With r2SCAN, we obtain for LiMn3Ge2Te6 in C2/m, #12 a bulk modulus of 48 GPa.
Calculations on boron oxide in Cmcm, #63 with phonons at Γ and the response to a field (r²SCAN) yield a static dielectric constant εs (AMSET input) of 4.2 and an effective polar-mode energy Epo of 94 meV.
With r²SCAN+D4, we obtain for the (203) surface of CdSb2Se2S2 in C2/m a γ_surf of 0.30 J/m2.
Calculations on Ba4Pt3Si16P4 in P-43n, #218 with r2SCAN yield a V/N of 20.3 Å³/atom.